Computed values

hydroxylated α-Al2O3(0001), with 15.3 bridging OH per nm², reaction O-H* + ZrCp(NMe2)3 → O-Zr(C5H5)(NMe2)2* + HNMe2 (first ligand exchange), 1.37 nm² cell / r2SCAN+rVV10 (remark: this method missed its lab check on barriers; includes a rearrangement after desorption) / maximum uphill energy along the full pathway through desorption, from any state to any later one 1.11 eV
gaseous W(CO)4⁺, doublet, cation of: tetracarbonyltungsten / ωB97X-D3(BJ) / vibrational zero-point energy 0.893 eV
monoclinic HfO2 [P21/c], C on O's site, on the O site with 4 Hf neighbours at a mean 2.20 Å, net spin 1 μB at charge -1 and 0 μB at charge -2 / DD-r2SCAN (remark: one charge is never the lowest (negative U); such values missed their lab check) / vertical PL energy, conduction band electron captured by the defect at q = -1 2.04 eV / vertical photoionisation energy for electron release from charge state -2 4.06 eV
As dangling bond (back-bonded to two Ga) near the Al2O3/As-terminated GaAs(001) interface, 0.7 Å into the GaAs from interface 1, the upper As-terminated (001) face of GaAs against Al2O3, total charge +1, reaction: As-H + H in a bond of the channel → bare As + H2 / HISS (remark: one path at one site in one model; the bonds that change differ from those named; an end point may not be fully relaxed; not checked against measurements) / FS energy vs. bare neutral DB, H2(g) and a hole at the GaAs VB edge -1.11 eV
amorphous In-Zn-O with In:Zn = 1:3, O atom (of those within 4 Å) whose 1s level changes most at an O vacancy (charge 0) / LAK with a full core hole on r2SCAN geometries (remark: such values missed their lab check; a learned potential made the glass; most sites may ionize in a larger cell; some sites aren't minima in HSE06; some sites include a lasting rearrangement of the glass) / centroid of the O K-edge X-ray absorption spectrum from 528 to 548 eV, broadened by 1 eV, aligned to the experimental peak of ZnO and averaged over the 8 O sites coordinated by 1 In and 3 Zn 538.39 eV / O K-edge XAS centroid (528–548 eV, 1 eV broadening, calibrated to the measured ZnO peak, averaged over the 3 O sites bonded to 4 Zn) 538.42 eV / chemical shift of the O K-edge NEXAFS onset from the same atom's defect-free value, mean across 16 sites -0.31 eV / shift of the O K-edge absorption threshold with respect to the same atom in the absence of the defect, minimum across 16 sites -0.94 eV / defect-induced shift of the O K-edge XAS onset for the same atom (highest of 16 sites) 0.01 eV / 1σ width of the distribution of O K-edge absorption onset shifts over 16 sites 0.25 eV
V_O containing one H in amorphous In_1Ga_1Zn_4O_x, H bound to a pair of Zn atoms at distances of 1.60 and 1.71 Å, q = -1, no O closer to H than the one at 2.57 Å / DFT (r2SCAN) (remark: a learned potential made the glass; this method's wavenumbers just missed their lab check) / frequency of the highest harmonic H mode 1768 cm-1 / Bader charge of the hydrogen atom -0.42 e
O-site vacancy in amorphous quaternary In–Ga–Zn–O, In:Ga:Zn = 1:3:2, 168-atom model no. 7 / DD-PBE0 (remark: a learned potential made the glass; not checked against measurements) / E_C − ε(+2/0) with each charge state at its lowest-energy site 0.95 eV
H-Si(100) (2×1, singly terminated dimer atoms) relative to a-SiO2 at a surface OH coverage of 4.1 nm⁻², initial uptake of B2H6 with no inhibitor, precursor pressure at the surface 10 Pa / transition-state theory on HSE06-D3(BJ)//r2SCAN+rVV10 (no better than guessing on published processes) (remark: r2SCAN+rVV10 missed its lab check on sticking probabilities; first steps on ideal surfaces, not a film's selectivity; one patch of a glass that a learned potential made; the slab has a lower form; this approach missed its lab check on selectivity; uptake on H-terminated Si may be too low) / base-10 logarithm of the ratio of uptake rates on H-passivated Si versus SiO2 at 400 °C -2.9 / base-10 logarithm of the ratio of uptake rates on H-passivated Si versus SiO2 at 500 °C -2.3 / base-10 logarithm of the ratio of uptake rates on H-passivated Si versus SiO2 at 600 °C -1.9